| Compound | Space group | System | Theory | Remark | Result |
|---|---|---|---|---|---|
| zincblende CdSe(110) | - | film 13.2 angstroms in thickness | PET-MAD-S 1.6 (machine-learned potential) | - | surface energy 0.37 J/m² |
| Ta$_{4}$NbVC$_{4}$ | #12 | Zr replacing Ta (site 1 of 2), with 12.5% zirconium | r2SCAN | - | density of states within about 0.4 eV of the Fermi level 0.314 states/eV per atom |
| Hf$_{2}$TiCN$_{2}$(10$\bar{1}$0) | #164 | film 5.5 angstroms in thickness | PBE | - | density of states within about 0.2 eV of the Fermi level 0.560 states/eV per atom |
| ordered HfSe$_{0.5}$Te$_{1.5}$ | #156 | Bi replacing Te (site 3 of 3), 1 of 12 replaced | r2SCAN+rVV10 | - | lattice constant a 3.812 Å; lattice constant c 14.05 Å; mean distance from the doped site to its 3 nearest neighbours 3.164 Å; change in volume per atom -0.414 % |
| Mg$_{2}$SnGeO$_{6}$ | #146 | neutral Mg monovacancy (site 1 of 2), 40-atom cell, μ$_{i}$ = μ$_{i}$(pure element) | PBE | - | formation energy 8.52 eV |
| InGa2AlP4 | Cm | (010) surface, 9.9 Å film | PBE | - | electron affinity 4.29 eV |
| rocksalt ZnO(001) | - | film 8.5 angstroms in thickness | WC | doubtful: it includes the strain energy of another functional's geometry | surface energy 0.78 J/m² |
| MoSeTe | #164 | neutral Te monovacancy, 24-atom supercell | rev-vdW-DF2 | doubtful | net spin moment of the cell 0.120 μB; largest spin moment on one atom 0.038 μB |